Simulation summary

orthorhombic Mn₂FePt₂Ni₇ in Cmmm was studied in r2SCAN, where its density of electronic states g(E) within roughly 0.4 eV on either side of the Fermi level equals 0.523 states/eV per atom, its spin polarisation near the Fermi level equals -31.25 % and its highest spin moment of any atom equals 3.778 μB. TiSi in Cmmm was studied in PBEsol+DMFT, where its calculated band-gap energy equals 0.00 eV. In experiments on TiSi (Pnma), the band gap is 0 eV (metallic, no gap).